Simulation summary

r²SCAN run on NaMoF6 (Fm-3m) finished: density = 2.69 g/cm³, energy above competing phases = -35 meV/atom, cohesive energy = 4.34 eV/atom
r²SCAN run on C2 Fe1 O6 Rb1 (R3̄, no. 148) finished: volume = 13.0 Å³ per atom
spin-polarised G0W0@r²SCAN run on F6 Fe1 K2 Rb1 (Fm3̄m, no. 225), start: r²SCAN finished: margin from the conduction edge up to the lowest empty d level by G0W0 from r2SCAN = 0.00 eV
PBE run on Er1 Ir3 Si2 (Imma, no. 74) (remark: 4f moments left out) finished: net moment = 0.00 μB per atom
r²SCAN+rVV10 run on F2 I2 Sn1 (C2/m, no. 12) finished: density = 4.95 g/cm³, energy above competing phases = -15 meV/atom, cohesive energy = 3.19 eV/atom
r²SCAN+rVV10 run on Cl6 Cu1 K2 Rh1 (Fm3̄m, no. 225) finished: volume = 22.2 Å³ per atom
HSEsol run on Au1 P1 Sr1 (P6₃/mmc, no. 194) finished: energy of formation = -1.00 eV per atom
r²SCAN run on NaCo4S4 (I4/m) finished: energy of formation = -0.49 eV per atom